Computed values

When wurtzite Al0.75Sc0.25N with zirconium substituted on 6.25% of cation sites and a compensating cation-vacancy concentration of 2.08% of cation sites ((0001) film at 0% biaxial strain, one quasi-random Al32Sc12Zr3N48 cell) is calculated with DFT (PBEsol) (remark: the same calculation in r2SCAN+rVV10 missed its lab check), the high-frequency dielectric constant perpendicular to the c axis is 5.49 and the high-frequency dielectric constant parallel to the c axis is 5.86.